[HSE06@PBE] orthorhombic MgSiN2, (010) face, 12.9 Å film: E_vac − E_VBM = 6.4 eV
[PBEsol] HfZrTiN3 (P3m1): V/N = 11 Å³/atom
[r2SCAN] zinc blende GaP, (110) face, 3.8 Å film: calculated lowest direct bandgap = 2.409 eV; vs experiment: bulk GaP (F-43m): smallest direct gap 2.77 eV (E0 transition)
[PBE] ordered Hf0.5Zr0.5Si (Pmc21), (010) face, 5.3 Å film: density of states within about 0.2 eV of the Fermi energy = 1.048 states/eV per atom
[PBEsol] In2GaAsSb2 (Imm2), (010) face, 13.3 Å film: surface energy per unit area = 0.5 J/m2
[PBEsol] ordered Ta0.5Nb0.5Al3 (C2/m), (010) face, 9.6 Å film: work function = 4.4 eV
[LDA] fluorite-type CoSi2: density of states within about 0.4 eV of the Fermi energy = 0.351 states/eV per atom
[PBE] Ti3Co3GeSi2 (P-6), Sb substituting for Si (next to 3 Co and 6 Ti), 1 in 6: density of states within about 0.4 eV of the Fermi energy = 0.768 states/eV per atom
[LDA] YTaC2 (R-3m), (10-10) face, 5.6 Å film: density of states within about 0.2 eV of the Fermi energy = 0.620 states/eV per atom
[SevenNet-l3i5 (machine-learned potential)] CsTiI2Cl (P4/mmm): ΔEf = -1.3 eV atom⁻¹
[PBE] MnCo2 (P-3m1), (0001) face, 11.9 Å film (remark: doubtful: it includes the strain energy of another functional's geometry): surface energy per unit area = 2.2 J/m2
[SevenNet-l3i5 (machine-learned potential)] KYF4 (R-3m): lowest zone-center optical phonon frequency (negative if imaginary) = 87.23 cm⁻¹
[rev-vdW-DF2] BN (Fmm2), freestanding sheet, 5 layers: cleavage energy Ecl = 0.3 J/m2
[PBEsol] Al2Se3 (Cc): calculated max. energy gap near EF = 1.821 eV, calculated HOMO-LUMO energy gap ΔEHL = 1.821 eV; vs experiment: band gap 3.1 eV (α, monoclinic)
[LDA] CrAsBr (P3m1), freestanding sheet, 4 layers: calculated VBM–CBM gap = 0.0 eV
[r2SCAN] wurtzite InP, (10-10) face, 3.6 Å film: E_vac − E_VBM = 5.5 eV; vs experiment: InP (F-43m): ionisation energy 5.7 eV (sum of gap and electron affinity)
[HSE06@PBE] BaH2 (Fm-3m): calculated max. energy gap near EF = 2.171 eV, calculated HOMO-LUMO energy gap ΔEHL = 2.171 eV
[PBEsol] ordered Sn0.5Ge0.5O2 (Pnc2), neutral Ge on the Sn site, 24-atom cell: calculated max. energy gap near EF = 1.026 eV, calculated HOMO-LUMO energy gap ΔEHL = 1.026 eV
[LDA] PtNiGeSi (P4mm), (110) face, 4.8 Å film (remark: doubtful: it includes the strain energy of another functional's geometry): surface energy per unit area = 1.1 J/m2
[WC] Mg2Zn3S5 (R3m), (11-20) surface, 5.8 Å film: calculated lowest direct bandgap = 3.114 eV
[PBE] MoReS2Te2 (Imm2), (110) face, 10.2 Å film: mean NN distance = 2.474 Å, film thickness (nucleus to nucleus) = 9.389 Å, minimum interatomic distance = 2.287 Å
[PBE] ordered AlSb0.75As0.25 (P-43m): directionally averaged hole effective mass (harmonic mean) = 0.165 m₀, alloy formation enthalpy from the F-43m parent compounds AlAs and AlSb = 23.16 meV atom⁻¹
[PBE] lacunar spinel V4GaS8 (F-43m), (001) face, 9.8 Å film (remark: doubtful): density of states within about 0.2 eV of the Fermi energy = 0.297 states/eV per atom, DOS spin polarization near EF = -60.33 %
[rSCAN] Mg6SnZnO8 (C2/m): calculated max. energy gap near EF = 2.279 eV, calculated HOMO-LUMO energy gap ΔEHL = 2.279 eV